Calculated properties

Compound & Space group & Case & expt. & Functional & Remark & Result \\
\hline
HfSSe & C2/m & sheet, 5 layers & - & HSE06@PBE & - & calculated direct gap E$_g$,dir 1.465 eV \\
AlGaCl6 & - & sheet & - & PBE0@PBE & - & electron affinity (EA) 3.1 eV \\
ordered Sn$_{0.25}$Si$_{0.25}$Ge$_{0.5}$ & R3m, no. 160 & - & - & GGA-PBE & - & average DOS within approximately ±0.4 eV of the Fermi level 0.080 states/eV per atom \\
rutile hafnia & - & - & HfO2 (phase not stated): formation enthalpy -1113.7 kJ/mol & WC & doubtful: it includes the strain energy of another functional's geometry & formation energy -3.6 eV/atom \\
BaCoMnGe2 & Fdd2 & - & - & SevenNet-0 (machine-learned potential) & - & modulus of rigidity (Hill average) 15.44 GPa; E$_{Hill}$ 42.38 GPa \\
BiSbS$_3$ & C2/m, no. 12 & - & - & rVV10 & - & formation energy -0.4 eV/atom \\
C14 Laves phase NbFe2 & P63/mmc & (10-10) surface, 4.1 Å film & - & GGA-PBEsol & - & magnetic moment 1.1 μB/atom \\
Ti$_2$WMoSe$_4$Te$_3$S & Pm, no. 6 & - & - & PBE+D3(BJ) & - & formation energy -0.6 eV/atom \\